adsorbate-free Rh (111) facet, surface Rh atom (bonded to 9 Rh, and to O of the adsorbate; 0.1 Å above the adsorbate-free surface's top heavy atom; one of 4 alike) beside reacted H2O2 (split into O (on Rh) and H2O (on Rh)), adsorption density 1.01 nm⁻² by PBEsol ΔSCF on r²SCAN+rVV10 geometries (remark: other products may be lower) => core-level Rh 3d5/2 binding energy (from the Fermi level, calibrated to one measured line) 307.10 eV, core-level Rh 3d5/2 binding-energy shift (relative to the substrate's own line) -0.12 eV